Calculated properties

Calculations on the (111) surface of L12 Fe3Pd (space group Pm-3m) (8.5 Å film) with PBEsol yield a density of states within about 0.2 eV of the Fermi level of 1.161 states/eV per atom, a spin polarisation near the Fermi level of -74.06 % and a largest spin moment on one atom of 2.785 μB.

Calculations on NiPtSi2(010) (space group Pmc2_1) (11.6 Å film) with PBE yield a density of states within about 0.2 eV of the Fermi level of 0.490 states/eV per atom.

With PBE, we obtain for NbTiC2(10-10) (space group R-3m) (5.4 Å film) a density of states within about 0.2 eV of the Fermi level of 0.605 states/eV per atom.

Calculations on the (11-20) surface of TaNbC2 (space group P-6m2) (7.3 Å film) with PBE yield a density of states within about 0.2 eV of the Fermi level of 0.511 states/eV per atom.

Calculations on zirconium nitride (ZrN) (space group P6_3/mmc) with WC yield a density of states within about 0.2 eV of the Fermi level of 0.302 states/eV per atom.

Calculations on a slab cut parallel to the (110) plane of RuAl (about 8 Å thick, with Ga for the outermost Al) with LDA yield a density of states within about 0.2 eV of the Fermi level of 0.934 states/eV per atom.

Calculations on WNb(100) (space group Cmmm) (11.2 Å film) with PBE yield a density of states within about 0.2 eV of the Fermi level of 1.177 states/eV per atom.

Calculations on Bi2Sn2Ni3(001) (space group C2/m) (10.4 Å film) with PBEsol yield a density of states within about 0.2 eV of the Fermi level of 0.571 states/eV per atom.

With PBEsol, we obtain for the (001) surface of Ba2CuO3 (space group Immm) (13.0 Å film) (remark: doubtful) a density of states within about 0.2 eV of the Fermi level of 0.112 states/eV per atom.

Calculations on MoTi(010) (space group Cmmm) (9.3 Å film) with r2SCAN+SOC yield a density of states within about 0.2 eV of the Fermi level of 1.095 states/eV per atom.

Calculations on NbHfCN(11-20) (space group P3m1) (9.3 Å film) with PBE yield a density of states within about 0.2 eV of the Fermi level of 0.527 states/eV per atom.

Calculations on C40 Sn2Hf(0001) (5.1 Å film) with PBEsol yield a density of states within about 0.2 eV of the Fermi level of 0.902 states/eV per atom.

With WC, we obtain for Al4ZnPd(100) (space group I422) (12.4 Å film) (remark: doubtful) a density of states within about 0.2 eV of the Fermi level of 0.397 states/eV per atom.

Calculations on NiTiSi2(100) (space group Pmn2_1) (5.7 Å film) with PBE yield a density of states within about 0.2 eV of the Fermi level of 0.727 states/eV per atom.

Calculations on the (110) surface of Sn4Ge3 (space group C2/m) (8.0 Å film) with LDA (VWN) yield a density of states within about 0.2 eV of the Fermi level of 0.437 states/eV per atom.

With PBEsol, we obtain for Mo5Nb (space group Cmmm) a density of states within about 0.2 eV of the Fermi level of 0.522 states/eV per atom.

With r2SCAN, we obtain for gamma′-Ni3Ti a density of states within about 0.2 eV of the Fermi level of 0.398 states/eV per atom and a mean Fermi velocity of 2.136 10⁵ m/s.

Calculations on AlInNSb (space group R3m) with PBE yield a density of states within about 0.2 eV of the Fermi level of 0.234 states/eV per atom, a shear modulus (Hill average) of 22.15 GPa, a Young's modulus (Hill average) of 59.29 GPa, an elastic constant C11 of 88.03 GPa, an elastic constant C12 of 47.17 GPa and an elastic constant C13 of 39.72 GPa.

With PBE+D3(BJ), we obtain for a sheet of NbSn2Se6 (space group C2/m) (2 layers) a density of states within about 0.2 eV of the Fermi level of 0.220 states/eV per atom.

With vdW-DF-C09, we obtain for an ultrathin sheet of yttrium monochloride (YCl) (space group R-3m) (1 layer) a density of states within about 0.2 eV of the Fermi level of 1.584 states/eV per atom.

Calculations on Mn2LaSi2(101) (space group I4/mmm) (7.5 Å film) with PBE yield a density of states within about 0.2 eV of the Fermi level of 0.833 states/eV per atom, a spin polarisation near the Fermi level of -4.58 % and a largest spin moment on one atom of 2.728 μB.

With LDA, we obtain for a sheet of ZrSeTe (space group P3m1) (2 layers) a density of states within about 0.2 eV of the Fermi level of 0.248 states/eV per atom.

Calculations on GaTiSb (space group Fdd2) with rev-vdW-DF2 yield a density of states within about 0.2 eV of the Fermi level of 0.399 states/eV per atom.

With PBE, we obtain for a slab cut parallel to the (001) plane of nickel monosilicide (NiSi) (about 8 Å thick) a density of states within about 0.2 eV of the Fermi level of 0.508 states/eV per atom.

With r2SCAN, we obtain for Sn2Mg2As3(11-20) (space group R3m) (10.1 Å film) a density of states within about 0.2 eV of the Fermi level of 0.153 states/eV per atom.

Calculations on the (100) surface of WMoIn2As2 (space group C2/m) (18.7 Å film) with PBEsol yield a density of states within about 0.2 eV of the Fermi level of 0.831 states/eV per atom.

With PBE, we obtain for a slab cut parallel to the (0001) plane of IrMn3 (about 8 Å thick, with Al for the outermost Mn) a density of states within about 0.2 eV of the Fermi level of 0.989 states/eV per atom.

Calculations on an ultrathin sheet of 2H-tantalum disulfide (2 layers) with r2SCAN+D3(BJ) yield a density of states within about 0.2 eV of the Fermi level of 0.760 states/eV per atom.

With PBEsol, we obtain for CuCo (space group P-6m2) a density of states within about 0.2 eV of the Fermi level of 1.036 states/eV per atom, a mean Fermi velocity of 3.087 10⁵ m/s, a spin polarisation near the Fermi level of -65.65 % and a largest spin moment on one atom of 1.563 μB.

Calculations on Ti4ZrN5 (space group I4/m) with PBE yield a density of states within about 0.2 eV of the Fermi level of 0.437 states/eV per atom.

With PBEsol, we obtain for a (001) slab of dititanium carbide (Ti2C) (space group Fd-3m) (6.4 Å film) a density of states within about 0.2 eV of the Fermi level of 0.769 states/eV per atom.

With PBEsol, we obtain for MoTiC (space group P3m1) a density of states within about 0.2 eV of the Fermi level of 0.641 states/eV per atom and a mean Fermi velocity of 2.003 10⁵ m/s.